* HfZrO4 [Pc], Sr on Hf's site next to Ta on Hf's site, polar orthorhombic phase, Hf and Zr in alternate (001) planes, charge -1, atom: Sr with 8 O at 2.26 to 3.08 Å, part of the defect: r²SCAN ΔSCF (remark: such values missed their lab check, which had only other elements) Sr 3d binding energy minus that of strontium substituting for hafnium in charge state -2 0.22 eV, initial-state component of the Sr 3d XPS chemical shift, referenced to strontium substituting for hafnium in the -2 charge state 0.22 eV, final-state relaxation contribution to the Sr 3d BE shift (reference: Sr on the Hf sublattice at charge -2) 0.00 eV
* rhombohedral LaAlO3, strontium-strontium pair (SrLa–SrLa), charge 0, atom: Sr with 12 O at 2.37 to 3.07 Å, part of the defect: HSE06 ΔSCF on r²SCAN geometries (remark: such values missed their lab check, which had only other elements) Sr 3d binding energy minus that of strontium substituting for lanthanum in charge state -1 -0.12 eV